Computed values

[HSE] Cd6 S2 Se1 Te3 in No. 156: theoretical energy gap = 0.95 eV
[r²SCAN] Bi1 Cu2 La1 S4 in No. 10: theoretical energy gap = 0.40 eV
[HISS+SOC] C12H12N2O2 in No. 2, 3 GPa: theoretical energy gap = 0.78 eV
[LDA+SOC] 1T-SiTe2 in P-3m1: theoretical energy gap = 0.00 eV
[GW (G0W0 from PBEsol)] C4 F4 N4 S1 Se3 Sn4 in No. 6: theoretical energy gap = 3.82 eV
[r²SCAN] C8H16N2O8S2 in No. 2, 3 GPa: theoretical energy gap = 3.39 eV
[rVV10] H1 La2 Na1 O3 in No. 71: theoretical energy gap = 2.35 eV
[HSE] Cs2 Te5 in No. 12: theoretical energy gap = 1.24 eV